Computed values

Calculations on VNa$_3$O$_3$S in R3c, No. 161 with r2SCAN (remark: signs depend on the cell's orientation) yield a second-harmonic generation coefficient d33 of 5.59 pm/V, a second-harmonic generation coefficient d31 of -4.00 pm/V and a second-harmonic generation coefficient d22 of -0.77 pm/V.
Calculations on Y2Si3O3N4 in P-421m with r2SCAN (remark: signs depend on the cell's orientation) yield a second-harmonic generation coefficient d14 of -2.69 pm/V.
With r2SCAN, we obtain for Bi$_2$Sr$_2$O$_5$ in Ima2, No. 46 (remark: signs depend on the cell's orientation) a second-harmonic generation coefficient d31 of -4.01 pm/V, a second-harmonic generation coefficient d32 of -1.52 pm/V and a second-harmonic generation coefficient d33 of 0.37 pm/V.
Calculations on C5H9N2O8Tb in C2221 with r2SCAN (remark: signs depend on the cell's orientation) yield a second-harmonic generation coefficient d14 of -0.29 pm/V.